First-principles data

DFT-r2SCAN run on triclinic Ag4Al3GaTe8 (space group P1, triclinic) finished: directionally averaged hole effective mass (harmonic mean) = 0.771 mₑ, ΔE_mix vs. P21/c AgGaTe2 and P21/c AgAlTe2 = 0.659 meV per atom